Task: estimate the PBEsol result for tetragonal CdCl₂HgTl₂ (P4̄m2) (remark: doubtful).
Answer: DOS within ~0.4 eV of E_F 0.083 states/eV per atom

Task: estimate the r²SCAN+D3(BJ) result for triclinic HfNbS₄Se₄Sn₂ (P1̄).
Answer: DOS within ~0.4 eV of E_F 0.233 states/eV per atom and max. Γ phonon freq. (computed cell) 304.9 cm-1

Q: What does AM05 give for rhombohedral Cu₃HfSSe₃ (R3m)?
A: The DOS within ~0.4 eV of E_F is 0.678 states/eV per atom and the enthalpy of mixing ΔH_mix from the P4̄3m end members HfCu₃S₄ and HfCu₃Se₄ is -3.395 meV/atom.

Q: What does LDA give for orthorhombic S₈TaV₂W (Pmm2) (biaxially strained by +1.6% in the (010) plane)?
A: The DOS within ~0.4 eV of E_F is 0.618 states/eV per atom and the maximum atom-resolved spin moment is 0.005 μB.

Q: What does HSE06 give for Nb2IrPt5 (I4/mmm)?
A: The DOS within ~0.4 eV of E_F is 0.696 states/eV per atom, the modulus of rigidity (Hill average) is 110.0 GPa, the E_Hill is 293.2 GPa, the max. Γ phonon freq. (computed cell) is 175.3 cm-1, the enthalpy of mixing ΔH_mix from the Pm3̄m end members NbIr₃ and NbPt₃ is -12.86 meV/atom and the Hill-averaged Poisson ratio is 0.332.

Task: estimate the revTPSS result for tetragonal AlIn₂Sc₃ (P4/mmm).
Answer: DOS within ~0.4 eV of E_F 0.836 states/eV per atom

Task: estimate the SOGGA11 result for Li2Ni4AsP3 (Amm2).
Answer: DOS within ~0.4 eV of E_F 0.581 states/eV per atom and enthalpy of mixing ΔH_mix from the I4/mmm end members LiNi₂P₂ and LiNi₂As₂ 7.877 meV/atom

Q: What does HSE06 give for monoclinic Ag₂AlAu₂ (C2/m)?
A: The DOS within ~0.4 eV of E_F is 0.220 states/eV per atom.